Relaxed structures from a DFT study of the reaction O-H* + GeCl4 + pyridine → O-GeCl3* + pyridine·HCl (first ligand exchange) on α-cristobalite SiO2(101) with 4.9 single silanols per nm²

They can include metastable forms, forms that only their symmetry keeps from distorting, and reference structures, such as a clean host or a free molecule. Many lattices were held, and may come from another functional. Learned potentials proposed many of the starting structures, and made any amorphous part.

A slab (5 C, 4 Cl, 1 Ge, 21 H, 1 N, 64 O and 32 Si atoms), relaxed in r2SCAN+rVV10 with the first 40 atoms held:
128
Lattice="12.8567 0 0 -2.0524 12.6918 0 0 0 25" pbc="T T F"
H 7.08 2.814 6
H 3.353 5.987 6
H -0.375 9.16 6
H 8.755 12.333 6
H 1.73 0.184 6.474
H 10.859 3.357 6.474
H 7.132 6.53 6.474
H 3.405 9.703 6.474
O 5.86 1.102 7.332
O 2.133 4.275 7.332
O 11.262 7.448 7.332
O 7.535 10.621 7.332
Si 6.589 2.542 7.355
Si 2.862 5.715 7.355
Si -0.866 8.888 7.355
Si 8.264 12.061 7.355
Si 2.254 0.294 7.843
O 9.266 0.518 7.774
Si 11.383 3.467 7.843
O 5.539 3.691 7.774
Si 7.656 6.64 7.843
O 1.812 6.864 7.774
Si 3.929 9.813 7.843
O 10.942 10.037 7.774
O 0 2.816 7.898
O 9.129 5.989 7.898
O 5.402 9.162 7.898
O 1.675 12.335 7.898
Si 5.232 0.017 8.345
O 2.383 1.84 8.29
Si 1.505 3.19 8.345
O 11.512 5.013 8.29
Si 10.634 6.363 8.345
O 7.785 8.186 8.29
Si 6.907 9.536 8.345
O 4.058 11.358 8.29
O 7.806 2.577 8.414
O 4.078 5.75 8.414
O 0.351 8.923 8.414
O 9.48 12.096 8.414
Si 9.107 1.72 8.855
O 10.409 2.676 8.865
Si 5.379 4.892 8.851
O 6.68 5.85 8.866
Si 1.652 8.065 8.853
O 2.954 9.022 8.867
Si 10.781 11.238 8.853
O -0.774 12.196 8.867
O 5.247 0.678 9.813
O 1.514 3.833 9.826
O 10.67 7.016 9.817
O 6.897 10.174 9.83
O 5.19 4.3 10.342
O 1.464 7.474 10.345
O 8.932 1.157 10.361
O 10.595 10.661 10.352
O 9.16 5.391 11.219
Si 9.966 6.797 11.245
O 1.718 11.74 11.241
Si 4.564 0.461 11.252
O 0.033 2.212 11.272
Si 0.833 3.622 11.268
O 5.422 8.592 11.322
Si 6.231 9.995 11.29
O 8.96 8.023 11.544
O 3.547 1.68 11.563
O -0.173 4.845 11.589
O 5.257 11.239 11.613
Si 9.379 1.406 11.899
Si 5.651 4.553 11.875
Si 1.926 7.718 11.88
Si 11.062 10.892 11.886
O 10.84 0.787 12.207
O 9.511 2.981 12.241
O 7.121 3.949 12.157
O 5.772 6.128 12.194
O 3.383 7.093 12.166
O 2.052 9.294 12.197
O -0.32 10.302 12.155
O -1.696 12.463 12.242
O 5.715 0.499 12.38
Si 12.397 1.153 12.402
O 1.99 3.646 12.401
Si 8.666 4.349 12.366
O 11.109 6.814 12.391
Si 4.928 7.489 12.41
O 7.42 9.999 12.394
Si 1.235 10.673 12.368
Si 3.322 2.785 12.729
Si -0.414 5.965 12.739
Si 8.732 9.113 12.723
O 4.588 3.787 12.829
O 0.85 6.967 12.831
O 10.007 10.11 12.837
Si 4.985 12.342 12.785
O 8.313 0.659 12.856
O 8.907 5.053 13.821
O 1.507 11.312 13.844
O -0.194 1.789 13.881
O 5.133 8.051 13.918
O 2.972 2.049 14.142
H 9.819 5.018 14.149
O 8.418 8.34 14.122
H 2.435 11.304 14.136
H 0.733 1.787 14.165
O -0.769 5.244 14.159
H 8.678 7.41 14.185
H 6.039 8.263 14.183
O 4.628 11.671 14.198
H 3.434 1.228 14.348
H -0.334 4.408 14.359
H 7.813 12.136 14.6
H 5.373 11.269 14.768
Cl -0.843 9.008 15.21
C 7.825 11.376 15.377
N 6.66 10.766 15.623
Cl 2.598 8.707 15.693
H 9.917 11.576 15.812
C 8.993 11.063 16.058
Ge 0.76 9.283 16.561
C 6.621 9.819 16.565
H 5.655 9.347 16.727
C 8.947 10.08 17.038
Cl 0.829 11.31 17.187
C 7.739 9.446 17.297
H 9.843 9.806 17.585
H 7.661 8.669 18.049
Cl 0.395 8.085 18.278

A slab (3 Cl, 1 Ge, 15 H, 64 O and 32 Si atoms), relaxed in r2SCAN+rVV10 with the first 40 atoms held:
115
Lattice="12.8567 0 0 -2.0524 12.6918 0 0 0 25" pbc="T T F"
H 7.08 2.814 6
H 3.353 5.987 6
H -0.375 9.16 6
H 8.755 12.333 6
H 1.73 0.184 6.474
H 10.859 3.357 6.474
H 7.132 6.53 6.474
H 3.405 9.703 6.474
O 5.86 1.102 7.332
O 2.133 4.275 7.332
O 11.262 7.448 7.332
O 7.535 10.621 7.332
Si 6.589 2.542 7.355
Si 2.862 5.715 7.355
Si -0.866 8.888 7.355
Si 8.264 12.061 7.355
Si 2.254 0.295 7.843
O 9.267 0.518 7.774
Si 11.383 3.467 7.843
O 5.539 3.691 7.774
Si 7.656 6.64 7.843
O 1.812 6.864 7.774
Si 3.929 9.813 7.843
O 10.941 10.037 7.774
O 0 2.816 7.898
O 9.129 5.989 7.898
O 5.402 9.162 7.898
O 1.675 12.335 7.898
Si 5.232 0.017 8.345
O 2.383 1.84 8.29
Si 1.505 3.19 8.345
O 11.512 5.013 8.29
Si 10.634 6.363 8.345
O 7.785 8.186 8.29
Si 6.907 9.536 8.345
O 4.058 11.358 8.29
O 7.806 2.577 8.414
O 4.078 5.75 8.414
O 0.351 8.923 8.414
O 9.481 12.096 8.414
Si 10.776 11.238 8.848
Si 9.107 1.719 8.854
O 10.409 2.676 8.865
Si 5.379 4.893 8.853
O 6.682 5.848 8.866
Si 1.651 8.065 8.853
O 2.953 9.022 8.867
O -0.772 12.187 8.868
O 5.249 0.641 9.838
O 1.526 3.827 9.825
O 10.668 7.01 9.82
O 6.93 10.18 9.822
O 10.53 10.66 10.336
O 8.928 1.147 10.353
O 5.192 4.325 10.355
O 1.459 7.489 10.352
O 0.108 2.128 11.244
O 9.224 5.319 11.212
O 5.468 8.507 11.217
Si 4.607 0.4 11.299
Si 0.866 3.56 11.268
Si 9.994 6.744 11.256
Si 6.257 9.924 11.26
O 1.738 11.687 11.256
O -0.167 4.755 11.61
O 8.96 7.935 11.593
O 5.24 11.127 11.606
O 3.601 1.614 11.653
Si 9.406 1.352 11.89
Si 5.68 4.539 11.887
Si 1.929 7.684 11.891
Si 11.033 10.833 11.862
O -0.353 10.181 12.012
O 10.879 0.738 12.134
O 7.152 3.928 12.127
O 3.408 7.091 12.134
O 9.528 2.917 12.273
O 5.792 6.105 12.268
O 2.025 9.251 12.285
Si 1.168 10.614 12.32
O -1.667 12.389 12.272
O 5.763 0.388 12.426
Si 12.431 1.091 12.382
O 2.031 3.598 12.389
Si 8.7 4.298 12.366
O 11.152 6.764 12.386
Si 4.953 7.48 12.368
O 7.418 9.926 12.386
Si -0.392 5.891 12.746
Si 8.729 9.053 12.745
O 8.349 0.576 12.829
Si 3.362 2.763 12.773
O 4.635 3.757 12.843
O 0.885 6.882 12.831
O 10.004 10.047 12.831
Si 5.051 12.234 12.781
O -0.191 1.772 13.845
O 8.925 5.012 13.816
O 5.164 8.188 13.822
O 1.315 11.341 13.771
H 0.713 1.727 14.188
O 2.988 2.121 14.22
H 9.828 4.961 14.165
O -0.749 5.184 14.17
H 6.07 8.178 14.166
O 8.386 8.324 14.159
H 4.869 10.555 14.247
O 4.878 11.52 14.222
H -0.364 4.316 14.344
H 8.714 7.424 14.284
H 3.603 1.526 14.662
Ge 1.116 10.885 15.435
Cl -0.943 10.624 15.828
Cl 2.186 9.119 15.867
Cl 1.877 12.518 16.554

A slab (3 Cl, 1 Ge, 15 H, 64 O and 32 Si atoms), relaxed in r2SCAN+rVV10 with the first 40 atoms held:
115
Lattice="12.8567 0 0 -2.0524 12.6918 0 0 0 25" pbc="T T F"
H 7.08 2.814 6
H 3.353 5.987 6
H -0.375 9.16 6
H 8.755 12.333 6
H 1.73 0.184 6.474
H 10.859 3.357 6.474
H 7.132 6.53 6.474
H 3.405 9.703 6.474
O 5.86 1.102 7.332
O 2.133 4.275 7.332
O 11.262 7.448 7.332
O 7.535 10.621 7.332
Si 6.589 2.542 7.355
Si 2.862 5.715 7.355
Si -0.866 8.888 7.355
Si 8.264 12.061 7.355
Si 2.254 0.294 7.843
O 9.266 0.518 7.774
Si 11.383 3.467 7.843
O 5.539 3.691 7.774
Si 7.656 6.64 7.843
O 1.812 6.864 7.774
Si 3.929 9.813 7.843
O 10.942 10.037 7.774
O 0 2.816 7.898
O 9.129 5.989 7.898
O 5.402 9.162 7.898
O 1.675 12.335 7.898
Si 5.232 0.017 8.345
O 2.383 1.84 8.29
Si 1.505 3.19 8.345
O 11.512 5.013 8.29
Si 10.634 6.363 8.345
O 7.785 8.186 8.29
Si 6.907 9.536 8.345
O 4.058 11.358 8.29
O 7.806 2.577 8.414
O 4.078 5.75 8.414
O 0.351 8.923 8.414
O 9.48 12.096 8.414
Si 10.775 11.238 8.849
Si 9.108 1.719 8.855
O 10.409 2.676 8.865
Si 5.379 4.893 8.853
O 6.681 5.849 8.866
Si 1.651 8.065 8.853
O 2.953 9.023 8.868
O -0.772 12.187 8.869
O 5.252 0.641 9.837
O 1.527 3.828 9.826
O 10.669 7.011 9.819
O 6.926 10.183 9.821
O 10.528 10.662 10.337
O 8.932 1.148 10.354
O 5.191 4.322 10.354
O 1.465 7.485 10.352
O 0.112 2.131 11.249
O 9.222 5.323 11.209
O 5.47 8.511 11.221
Si 4.61 0.406 11.298
Si 0.868 3.564 11.27
Si 9.994 6.746 11.254
Si 6.258 9.929 11.263
O 1.737 11.695 11.261
O 3.604 1.621 11.648
O -0.163 4.761 11.612
O 8.961 7.939 11.589
O 5.242 11.13 11.616
Si 9.411 1.356 11.89
Si 5.682 4.538 11.885
Si 1.935 7.683 11.89
Si 11.036 10.834 11.862
O -0.348 10.183 12.002
O 10.883 0.741 12.137
O 7.154 3.925 12.123
O 3.412 7.092 12.142
O 9.533 2.922 12.271
O 5.798 6.104 12.26
O 2.031 9.252 12.276
Si 1.171 10.613 12.317
O -1.664 12.388 12.272
O 5.765 0.395 12.426
Si 12.435 1.092 12.385
O 2.035 3.605 12.39
Si 8.701 4.3 12.363
O 11.152 6.767 12.385
Si 4.96 7.479 12.37
O 7.424 9.932 12.385
Si -0.391 5.896 12.748
Si 8.732 9.056 12.743
O 8.352 0.585 12.83
Si 3.364 2.767 12.771
O 4.637 3.76 12.844
O 0.887 6.887 12.832
O 10.011 10.045 12.832
Si 5.055 12.244 12.786
O -0.184 1.768 13.849
O 8.922 5.016 13.814
O 5.181 8.178 13.827
O 1.321 11.32 13.779
H 0.723 1.733 14.186
O 2.99 2.118 14.215
H 9.822 4.959 14.168
O -0.753 5.196 14.173
H 6.093 8.185 14.156
O 8.384 8.322 14.155
O 4.883 11.545 14.234
H 8.706 7.42 14.275
H 4.834 10.583 14.271
H -0.336 4.351 14.377
H 3.585 1.483 14.629
Ge 1.234 10.743 15.418
Cl 2.621 9.187 15.751
Cl -0.735 10.073 15.799
Cl 1.695 12.429 16.617

A slab (3 Cl, 1 Ge, 15 H, 64 O and 32 Si atoms), relaxed in r2SCAN+rVV10 with the first 40 atoms held:
115
Lattice="12.8567 0 0 -2.0524 12.6918 0 0 0 25" pbc="T T F"
H 7.08 2.814 6
H 3.353 5.987 6
H -0.375 9.16 6
H 8.755 12.333 6
H 1.73 0.184 6.474
H 10.859 3.357 6.474
H 7.132 6.53 6.474
H 3.405 9.703 6.474
O 5.86 1.102 7.332
O 2.133 4.275 7.332
O 11.262 7.448 7.332
O 7.535 10.621 7.332
Si 6.589 2.542 7.355
Si 2.862 5.715 7.355
Si -0.866 8.888 7.355
Si 8.264 12.061 7.355
Si 2.254 0.295 7.843
O 9.267 0.518 7.774
Si 11.383 3.467 7.843
O 5.539 3.691 7.774
Si 7.656 6.64 7.843
O 1.812 6.864 7.774
Si 3.929 9.813 7.843
O 10.941 10.037 7.774
O 0 2.816 7.898
O 9.129 5.989 7.898
O 5.402 9.162 7.898
O 1.675 12.335 7.898
Si 5.232 0.017 8.345
O 2.383 1.84 8.29
Si 1.505 3.19 8.345
O 11.512 5.013 8.29
Si 10.634 6.363 8.345
O 7.785 8.186 8.29
Si 6.907 9.536 8.345
O 4.058 11.358 8.29
O 7.806 2.577 8.414
O 4.078 5.75 8.414
O 0.351 8.923 8.414
O 9.481 12.096 8.414
Si 9.107 1.719 8.848
Si 1.65 8.067 8.849
Si 10.779 11.237 8.847
O 10.407 2.677 8.867
Si 5.376 4.893 8.852
O 6.682 5.845 8.868
O 2.955 9.021 8.867
O -0.772 12.191 8.866
O 5.273 0.643 9.833
O 1.519 3.843 9.82
O 10.64 6.992 9.832
O 6.957 10.169 9.825
O 8.925 1.128 10.342
O 1.444 7.507 10.348
O 10.576 10.639 10.331
O 5.166 4.321 10.35
Si 4.652 0.39 11.296
O 0.156 2.162 11.283
Si 0.903 3.596 11.29
O 9.262 5.35 11.341
Si 10.046 6.77 11.316
O 5.571 8.479 11.279
Si 6.346 9.9 11.287
O 1.827 11.662 11.291
O 5.298 11.09 11.622
O 3.632 1.583 11.656
O -0.12 4.784 11.665
O 9.027 7.967 11.682
Si -1.722 10.844 11.836
Si 9.474 1.325 11.853
Si 5.703 4.483 11.869
Si 1.999 7.669 11.859
O 10.941 0.692 12.043
O 7.174 3.829 12.013
O 3.476 7.034 11.979
O -0.258 10.172 11.986
O 9.57 2.886 12.25
O -1.56 12.41 12.189
O 5.842 6.036 12.301
O 2.132 9.225 12.304
O 5.84 0.399 12.401
Si 12.481 1.072 12.364
O 2.112 3.63 12.362
Si 8.699 4.24 12.364
O 11.249 6.796 12.388
Si 4.999 7.41 12.359
O 7.508 9.951 12.401
Si 1.258 10.585 12.353
Si 5.121 12.244 12.731
O 8.437 0.549 12.831
Si 3.39 2.738 12.769
Si -0.302 5.933 12.804
Si 8.842 9.119 12.815
O 10.116 10.109 12.847
O 4.696 3.692 12.858
O 0.999 6.891 12.85
O 1.408 11.311 13.809
O -0.26 1.653 13.869
O 8.862 4.883 13.854
O 5.195 7.994 13.865
H 4.902 8.894 14.043
H 0.622 1.866 14.201
O 2.995 2.064 14.196
O 4.943 11.459 14.156
O -0.471 5.314 14.286
O 8.69 8.516 14.305
H 3.432 1.238 14.43
H 11.522 4.947 14.499
H 7.91 7.979 14.478
H 8.447 4.422 14.587
H 1.295 10.77 14.596
Cl 5.723 1.157 15.834
Ge 4.628 11.956 15.789
Cl 3.366 10.463 16.612
Cl 6.433 12.044 16.87
